Relaxed structures from a DFT study of Cu on Ga's site at the As core of the Lomer edge dislocation in GaAs (F-43m)

They can include metastable forms and reference structures, such as a clean host or a free molecule. Learned potentials proposed many of the starting structures, and made any amorphous part.

The defect in the dipole's cell (As280CuGa279, charge -1, net moment 0.4 μB), relaxed in r2SCAN:
560
Lattice="19.9079 -20.1493 -2.0116 19.9108 20.1493 1.9971 0 0 16.0337" pbc="T T T"
Ga 19.953 -18 -0.009
As 22.049 -16.562 -0.01
As 18.08 -16.502 -0.009
Ga 24.446 -12.279 -0.01
Ga 20.453 -12.245 -0.009
Ga 16.552 -12.143 -0.008
Ga 12.634 -11.982 -0.006
As 26.519 -10.879 -0.008
As 18.538 -10.753 -0.008
As 22.464 -10.808 -0.01
As 10.617 -10.674 -0.005
As 14.641 -10.679 -0.008
Ga 8.625 -6.675 -0.002
Ga 12.602 -6.676 -0.007
Ga 16.509 -6.563 -0.008
Ga 20.386 -6.472 -0.009
Ga 24.413 -6.453 -0.007
Ga 28.547 -6.339 -0.02
Ga 32.507 -6.34 -0.022
As 10.615 -5.366 -0.004
As 6.72 -5.226 -0.002
As 14.51 -5.225 -0.006
As 18.365 -5.037 -0.007
As 22.332 -5.025 -0.007
As 26.384 -4.97 0.003
As 34.668 -4.972 0
Ga 9.394 -1.242 -0.004
Ga 11.828 -1.243 -0.002
Ga 5.548 -0.822 -0.002
Ga 15.677 -0.821 -0.005
Ga 1.536 -0.739 -0.001
Ga 19.694 -0.739 -0.006
Ga 23.736 -0.694 -0.002
Ga 27.812 -0.664 0.049
Ga 33.242 -0.662 0.045
Ga 37.316 -0.694 -0.008
As 30.527 -4.799 0.097
As 19.556 -19.399 1.995
Ga 18.3 -15.092 1.995
Ga 22.266 -15.138 1.994
As 20.336 -13.667 1.995
As 24.353 -13.736 1.993
As 16.478 -13.519 1.996
Ga 18.544 -9.359 1.996
Ga 22.476 -9.359 1.994
Ga 26.529 -9.375 1.994
Ga 30.526 -9.379 1.993
Ga 10.615 -9.332 1.999
Ga 14.635 -9.333 1.996
As 8.605 -8.017 2.002
As 12.628 -8.018 1.998
As 16.586 -7.933 1.997
As 20.482 -7.898 1.996
As 24.479 -7.923 1.994
As 28.522 -7.855 1.993
Ga 10.61 -4.034 2
Ga 6.836 -3.864 2.003
Ga 14.388 -3.863 1.997
Ga 18.166 -3.623 1.996
Ga 22.142 -3.588 1.996
Ga 26.274 -3.473 1.994
Ga 34.779 -3.474 1.991
Cu 30.53 -3.326 1.994
As 8.787 -2.518 1.999
As 12.438 -2.519 2.003
As 5.115 -2.214 2.002
As 16.112 -2.213 1.999
As 20.05 -2.145 1.997
As 24.062 -2.115 1.996
As 28.298 -2.067 1.995
As 32.756 -2.066 1.991
As 36.988 -2.115 1.99
Ga 8.186 1.91 2
Ga 13.039 1.909 2.001
Ga 4.058 2.101 2.002
Ga 17.172 2.099 1.999
Ga 21.188 2.148 1.998
Ga 25.12 2.206 1.996
Ga 35.935 2.207 1.989
Ga 28.797 2.664 1.993
Ga 32.257 2.665 1.992
As 10.615 3.106 2.001
As 6.245 3.467 2
As 14.985 3.463 2.002
As 19.092 3.585 2.001
As 23.063 3.645 1.998
As 26.773 3.927 1.995
As 34.281 3.927 1.991
As 30.527 4.27 1.992
Ga 8.607 7.726 2.001
Ga 12.627 7.726 2.001
Ga 16.696 7.868 2.001
Ga 20.689 7.902 2
Ga 24.59 8.006 1.997
Ga 28.51 8.167 1.994
As 10.617 9.248 2.003
As 14.623 9.269 2.003
As 18.678 9.337 2.001
As 22.604 9.395 1.998
As 26.503 9.47 1.996
Ga 24.632 13.585 1.997
Ga 16.732 13.695 2.002
Ga 20.756 13.676 1.999
As 18.81 15.124 2
As 22.776 15.111 1.997
As 30.526 -4.799 3.89
Ga 27.81 -0.663 3.939
Ga 33.242 -0.663 3.936
Ga 19.951 -18.001 3.999
As 22.047 -16.563 3.998
As 18.078 -16.504 4
Ga 24.446 -12.278 3.997
Ga 20.453 -12.245 3.999
Ga 16.552 -12.143 4
Ga 12.634 -11.982 4.002
As 26.519 -10.879 3.995
As 18.538 -10.753 4
As 22.464 -10.809 3.997
As 10.617 -10.674 4.004
As 14.641 -10.679 4.001
Ga 8.625 -6.675 4.006
Ga 12.602 -6.676 4.001
Ga 16.509 -6.563 4.001
Ga 20.386 -6.472 3.999
Ga 24.412 -6.453 3.996
Ga 28.546 -6.339 4.007
Ga 32.507 -6.34 4.006
As 10.615 -5.366 4.005
As 6.72 -5.226 4.006
As 14.51 -5.225 4.003
As 18.365 -5.037 4
As 22.332 -5.025 3.998
As 26.384 -4.97 3.985
As 34.667 -4.971 3.983
Ga 9.395 -1.242 4.004
Ga 11.828 -1.243 4.006
Ga 5.549 -0.822 4.006
Ga 15.677 -0.821 4.003
Ga 1.536 -0.739 4.006
Ga 19.694 -0.739 4.001
Ga 23.737 -0.695 3.994
Ga 37.316 -0.694 3.987
As 7.748 0.526 4.004
As 13.479 0.524 4.006
As 3.677 0.697 4.006
As 17.553 0.695 4.003
As 21.585 0.75 4.001
As 25.621 0.83 4
As 35.433 0.831 3.992
As 29.281 1.321 3.994
As 31.773 1.321 3.993
Ga 10.616 4.638 4.005
Ga 6.41 4.913 4.005
Ga 14.821 4.91 4.005
Ga 18.874 5.009 4.004
Ga 22.843 5.056 4.002
Ga 26.68 5.298 3.997
Ga 34.374 5.299 3.993
Ga 30.527 5.569 3.995
As 8.585 6.215 4.005
As 12.648 6.215 4.005
As 16.787 6.41 4.006
As 20.806 6.479 4.004
As 24.666 6.63 4.001
As 28.518 6.834 3.998
As 32.536 6.835 3.995
Ga 14.615 10.774 4.004
Ga 18.667 10.788 4.004
Ga 22.598 10.789 4.002
Ga 26.507 10.816 4
As 16.664 12.225 4.004
As 20.66 12.249 4.002
As 24.556 12.215 4.001
As 12.621 12.294 4.004
Ga 22.973 16.525 4.001
Ga 19 16.561 4.002
As 21.091 18.004 4
Ga 30.526 -3.441 5.947
As 19.548 -19.401 6.003
Ga 18.298 -15.094 6.004
Ga 22.264 -15.14 6.002
As 20.334 -13.669 6.003
As 24.351 -13.737 6
As 16.477 -13.519 6.005
Ga 18.543 -9.359 6.004
Ga 22.473 -9.361 6.001
Ga 26.518 -9.391 6.003
Ga 30.526 -9.398 6.005
Ga 10.615 -9.332 6.008
Ga 14.634 -9.333 6.005
As 8.605 -8.017 6.011
As 12.627 -8.017 6.006
As 16.585 -7.933 6.005
As 20.481 -7.898 6.003
As 24.477 -7.925 5.999
As 28.515 -7.879 5.995
Ga 10.609 -4.034 6.008
Ga 6.835 -3.864 6.011
Ga 14.389 -3.863 6.006
Ga 18.169 -3.624 6.004
Ga 22.147 -3.593 6
Ga 26.247 -3.523 5.988
Ga 34.807 -3.523 5.985
As 8.786 -2.518 6.007
As 12.438 -2.519 6.011
As 5.112 -2.215 6.01
As 16.115 -2.214 6.007
As 20.055 -2.146 6.004
As 24.07 -2.115 5.999
As 36.981 -2.115 5.993
As 28.236 -2.026 5.983
As 32.817 -2.027 5.98
Ga 8.185 1.909 6.008
Ga 13.04 1.908 6.01
Ga 4.056 2.1 6.01
Ga 17.174 2.098 6.007
Ga 21.19 2.147 6.005
Ga 25.124 2.204 5.999
Ga 35.931 2.205 5.991
Ga 28.794 2.667 5.988
Ga 32.26 2.666 5.987
As 10.615 3.105 6.009
As 6.244 3.466 6.008
As 14.986 3.462 6.01
As 19.094 3.584 6.008
As 23.065 3.643 6.008
As 26.772 3.929 6.002
As 34.281 3.929 5.998
As 30.527 4.27 5.998
Ga 8.607 7.726 6.009
Ga 12.627 7.726 6.009
Ga 16.696 7.868 6.008
Ga 20.69 7.901 6.008
Ga 24.591 8.006 6.005
Ga 28.51 8.167 6.002
As 10.617 9.248 6.006
As 14.624 9.269 6.006
As 18.678 9.337 6.008
As 22.604 9.395 6.006
As 26.503 9.47 6.005
Ga 24.632 13.585 6.005
Ga 16.732 13.695 6.005
Ga 20.756 13.676 6.006
As 18.81 15.124 6.004
As 22.776 15.111 6.005
Ga 19.947 -18.004 8.008
As 22.043 -16.564 8.006
As 18.072 -16.509 8.007
Ga 24.441 -12.285 8.006
Ga 20.451 -12.246 8.007
Ga 16.551 -12.143 8.009
Ga 12.633 -11.982 8.011
As 26.514 -10.889 8.005
As 18.537 -10.753 8.008
As 22.462 -10.81 8.005
As 10.617 -10.674 8.012
As 14.64 -10.679 8.009
Ga 8.625 -6.675 8.015
Ga 12.602 -6.675 8.01
Ga 16.509 -6.563 8.009
Ga 20.384 -6.474 8.007
Ga 24.398 -6.467 8.005
Ga 28.483 -6.391 8.003
Ga 32.57 -6.391 8.002
As 10.615 -5.366 8.013
As 6.72 -5.226 8.015
As 14.51 -5.225 8.011
As 18.365 -5.036 8.009
As 22.331 -5.025 8.007
As 26.371 -4.976 8.002
As 34.681 -4.977 7.999
As 30.526 -4.866 8.005
Ga 9.394 -1.241 8.012
Ga 11.828 -1.243 8.014
Ga 5.546 -0.822 8.014
Ga 15.68 -0.822 8.011
Ga 1.531 -0.742 8.014
Ga 19.7 -0.742 8.009
Ga 23.743 -0.702 8.004
Ga 37.31 -0.702 7.998
Ga 27.833 -0.643 7.989
Ga 33.222 -0.642 7.985
As 7.746 0.525 8.012
As 13.481 0.523 8.014
As 3.673 0.696 8.014
As 17.557 0.694 8.011
As 21.592 0.747 8.009
As 25.63 0.82 8.006
As 35.423 0.822 7.998
As 29.283 1.338 8.002
As 31.771 1.339 8.001
Ga 10.616 4.636 8.013
Ga 6.408 4.911 8.013
Ga 14.823 4.909 8.013
Ga 18.876 5.007 8.012
Ga 22.845 5.054 8.012
Ga 26.681 5.299 8.005
Ga 34.373 5.3 8.001
Ga 30.527 5.567 8.002
As 8.584 6.212 8.012
As 12.649 6.212 8.012
As 16.789 6.409 8.012
As 20.808 6.477 8.013
As 24.666 6.63 8.009
As 28.519 6.834 8.006
As 32.535 6.835 8.003
Ga 14.626 10.758 8.014
Ga 18.67 10.786 8.012
Ga 22.599 10.789 8.011
Ga 26.508 10.816 8.009
As 16.666 12.222 8.008
As 20.661 12.249 8.01
As 24.557 12.215 8.009
As 12.628 12.269 8.006
Ga 22.97 16.524 8.009
Ga 18.997 16.556 8.006
As 21.086 18.003 8.007
As 19.548 -19.401 10.013
Ga 18.297 -15.094 10.011
Ga 22.262 -15.141 10.011
As 20.333 -13.669 10.01
As 24.349 -13.74 10.01
As 16.477 -13.519 10.013
Ga 18.542 -9.359 10.012
Ga 22.47 -9.364 10.011
Ga 26.51 -9.399 10.01
Ga 10.615 -9.332 10.016
Ga 14.634 -9.333 10.013
As 8.605 -8.017 10.019
As 12.627 -8.017 10.014
As 16.585 -7.932 10.013
As 20.48 -7.899 10.012
As 24.474 -7.928 10.011
As 28.513 -7.885 10.01
Ga 10.61 -4.034 10.017
Ga 6.835 -3.863 10.02
Ga 14.389 -3.863 10.014
Ga 18.17 -3.624 10.013
Ga 22.147 -3.596 10.012
Ga 26.241 -3.529 10.011
Ga 34.813 -3.529 10.008
Ga 30.528 -3.388 10.009
As 8.786 -2.518 10.015
As 12.438 -2.519 10.02
As 5.111 -2.215 10.018
As 16.116 -2.214 10.016
As 20.057 -2.146 10.014
As 24.071 -2.117 10.013
As 36.98 -2.117 10.007
As 28.233 -2.025 10.011
As 32.821 -2.025 10.008
Ga 8.184 1.908 10.017
Ga 13.041 1.907 10.018
Ga 4.053 2.098 10.018
Ga 17.176 2.097 10.015
Ga 21.194 2.144 10.014
Ga 25.133 2.198 10.014
Ga 35.921 2.199 10.006
Ga 28.794 2.67 10.01
Ga 32.26 2.67 10.009
As 10.615 3.103 10.017
As 6.241 3.465 10.016
As 14.989 3.461 10.018
As 19.097 3.582 10.016
As 23.071 3.638 10.015
As 26.773 3.93 10.011
As 34.281 3.93 10.008
As 30.527 4.272 10.009
Ga 8.604 7.717 10.018
Ga 12.63 7.717 10.018
Ga 16.7 7.862 10.018
Ga 20.691 7.901 10.016
Ga 24.592 8.005 10.013
Ga 28.511 8.167 10.011
As 10.617 9.236 10.017
As 14.628 9.259 10.016
As 18.68 9.336 10.016
As 22.605 9.394 10.015
As 26.504 9.47 10.013
Ga 24.632 13.585 10.014
Ga 16.747 13.681 10.014
Ga 20.758 13.674 10.014
As 18.812 15.123 10.013
As 22.776 15.111 10.013
Ga 19.951 -18.002 12.018
As 22.046 -16.563 12.015
As 18.078 -16.504 12.015
Ga 24.441 -12.285 12.014
Ga 20.451 -12.247 12.015
Ga 16.552 -12.143 12.017
Ga 12.634 -11.982 12.02
As 26.514 -10.889 12.015
As 18.537 -10.753 12.017
As 22.462 -10.81 12.015
As 10.617 -10.674 12.021
As 14.641 -10.679 12.017
Ga 8.625 -6.675 12.023
Ga 12.602 -6.675 12.018
Ga 16.509 -6.563 12.017
Ga 20.384 -6.474 12.017
Ga 24.398 -6.467 12.017
Ga 28.483 -6.391 12.017
Ga 32.57 -6.392 12.016
As 10.615 -5.366 12.021
As 6.72 -5.226 12.023
As 14.51 -5.225 12.019
As 18.365 -5.036 12.018
As 22.331 -5.025 12.018
As 26.371 -4.976 12.02
As 34.681 -4.976 12.018
As 30.526 -4.867 12.013
Ga 9.394 -1.241 12.021
Ga 11.828 -1.243 12.023
Ga 5.546 -0.822 12.023
Ga 15.68 -0.822 12.02
Ga 1.531 -0.742 12.025
Ga 19.7 -0.742 12.019
Ga 23.742 -0.702 12.021
Ga 37.311 -0.701 12.015
Ga 27.833 -0.644 12.034
Ga 33.222 -0.643 12.03
As 7.746 0.525 12.021
As 13.481 0.523 12.023
As 3.672 0.696 12.023
As 17.557 0.694 12.021
As 21.592 0.747 12.019
As 25.63 0.82 12.021
As 35.423 0.822 12.014
As 29.283 1.338 12.018
As 31.771 1.338 12.017
Ga 10.616 4.633 12.021
Ga 6.407 4.909 12.021
Ga 14.824 4.906 12.022
Ga 18.878 5.005 12.02
Ga 22.845 5.054 12.018
Ga 26.681 5.299 12.018
Ga 34.373 5.3 12.014
Ga 30.527 5.567 12.016
As 8.583 6.208 12.021
As 12.649 6.208 12.021
As 16.791 6.405 12.022
As 20.808 6.477 12.02
As 24.667 6.629 12.018
As 28.519 6.834 12.015
As 32.535 6.835 12.012
Ga 10.618 10.742 12.021
Ga 14.633 10.75 12.021
Ga 18.673 10.782 12.021
Ga 22.6 10.788 12.019
Ga 26.508 10.816 12.017
As 16.669 12.22 12.02
As 20.661 12.249 12.019
As 24.557 12.215 12.018
As 12.63 12.264 12.021
Ga 22.969 16.524 12.018
Ga 18.996 16.554 12.018
As 21.084 18.003 12.017
As 19.556 -19.399 14.021
Ga 18.3 -15.092 14.02
Ga 22.265 -15.139 14.02
As 20.336 -13.668 14.019
As 24.352 -13.737 14.02
As 16.477 -13.519 14.022
Ga 18.543 -9.359 14.021
Ga 22.473 -9.362 14.02
Ga 26.517 -9.391 14.018
Ga 30.526 -9.398 14.014
Ga 10.616 -9.332 14.025
Ga 14.635 -9.333 14.021
As 8.605 -8.017 14.027
As 12.628 -8.017 14.023
As 16.585 -7.933 14.022
As 20.481 -7.898 14.021
As 24.477 -7.925 14.023
As 28.515 -7.879 14.025
Ga 10.61 -4.034 14.025
Ga 6.835 -3.864 14.028
Ga 14.389 -3.863 14.023
Ga 18.169 -3.624 14.022
Ga 22.147 -3.593 14.024
Ga 26.247 -3.522 14.034
Ga 34.807 -3.522 14.032
As 8.786 -2.518 14.024
As 12.438 -2.519 14.028
As 5.112 -2.215 14.027
As 16.115 -2.214 14.025
As 20.055 -2.146 14.024
As 24.07 -2.115 14.026
As 36.982 -2.115 14.02
As 28.237 -2.028 14.04
As 32.816 -2.027 14.036
Ga 8.185 1.908 14.025
Ga 13.04 1.907 14.027
Ga 4.055 2.099 14.027
Ga 17.174 2.098 14.024
Ga 21.19 2.146 14.024
Ga 25.124 2.203 14.028
Ga 35.93 2.205 14.021
Ga 28.795 2.666 14.032
Ga 32.26 2.666 14.031
As 10.615 3.103 14.026
As 6.243 3.465 14.026
As 14.987 3.461 14.028
As 19.094 3.583 14.026
As 23.065 3.643 14.022
As 26.773 3.928 14.021
As 34.281 3.929 14.017
As 30.527 4.269 14.02
Ga 8.604 7.717 14.025
Ga 12.63 7.717 14.025
Ga 16.7 7.862 14.025
Ga 20.691 7.9 14.024
Ga 24.591 8.005 14.022
Ga 28.51 8.167 14.02
As 10.617 9.236 14.026
As 14.628 9.259 14.026
As 18.68 9.336 14.026
As 22.605 9.394 14.023
As 26.503 9.47 14.021
Ga 24.632 13.585 14.022
Ga 16.746 13.681 14.026
Ga 20.758 13.674 14.024
As 18.812 15.123 14.024
As 22.776 15.111 14.022
Ga 30.528 -3.445 14.072
As 7.748 0.526 16.029
As 13.479 0.523 16.032
As 3.677 0.697 16.032
As 17.553 0.695 16.029
As 21.585 0.75 16.027
As 25.621 0.829 16.027
As 35.433 0.831 16.019
As 29.281 1.32 16.026
As 31.773 1.322 16.025
Ga 10.616 4.636 16.03
Ga 6.409 4.911 16.03
Ga 14.822 4.909 16.031
Ga 18.875 5.008 16.03
Ga 22.843 5.056 16.027
Ga 26.68 5.298 16.026
Ga 34.374 5.299 16.022
Ga 30.528 5.569 16.024
As 8.584 6.213 16.031
As 12.648 6.212 16.031
As 16.788 6.409 16.032
As 20.806 6.478 16.029
As 24.666 6.63 16.026
As 28.518 6.834 16.023
As 32.536 6.835 16.02
Ga 14.627 10.758 16.028
Ga 18.67 10.785 16.03
Ga 22.599 10.789 16.027
Ga 26.507 10.816 16.026
As 16.666 12.222 16.032
As 20.661 12.249 16.028
As 24.557 12.215 16.026
As 12.629 12.269 16.036
Ga 22.97 16.524 16.027
Ga 18.997 16.557 16.03
As 21.086 18.003 16.026
